B3LYP-D4/C-PCM with 12 explicit outer waters gives aqueous [Nb(C6H5O7)(OH)3]⁻ (octahedral, singlet, ligand bound by 1 alcohol O and 2 carboxyl O, protonated at carboxyl O; ligand, in any protonation state: citrate) a mean bond length from Nb to the ligand's alcohol O of 1.957 Å, an avg. d(Nb–O_carboxyl) of 2.231 Å, a Nb–O(H) bond length (avg.) of 1.895 Å, a number of hydrogen bonds donated to outer-sphere water molecules of 3 and a number of hydrogen bonds accepted from outer-sphere water molecules of 8.